DFT results

1. AlN, point defect Ce_Al, charge +1, no free-carrier scattering, 1e20 defects/cm³, averaged over directions: r²SCAN + T-matrix and Boltzmann transport (remark: this method missed its lab check on dopants that give free carriers; the defect's scattering is probably a little low) 200 K lattice thermal conductivity 136 W/(m·K), 400 K lattice thermal conductivity 91.4 W/(m·K), 600 K lattice thermal conductivity 68.7 W/(m·K)
2. gaseous hafnium tetrabromide (HfBr4), Hf atom (bonded to 4 Br), isolated molecule: RPBE ΔSCF on r²SCAN+rVV10 geometries (remark: its lab check passed, but lacked some of these elements; its calibration, in a metal, may not carry over; less sure for a transition metal in a compound) vacuum-referenced Hf 4f7/2 core-level binding energy calibrated against one experimental peak 23.48 eV